Crystal, Space group, Functional, Compression modulus [GPa]
Mn5As, No. 65, DFT (r2SCAN), 76
Zr6FeGe2, P-62m, DFT (r2SCAN), 112
AgMo2O13P3, No. 14, r²SCAN+U, 63
Pd4CuZn5, P4/mmm, DFT (r2SCAN), 155
ZnMnSrP, No. 129, r²SCAN+rVV10, 47
ZnCuZr4, No. 123, DFT (r2SCAN), 109
Ti3C2S, No. 194, DFT (r2SCAN), 208
Rh4ScLa2P3, No. 115, DFT (r2SCAN), 144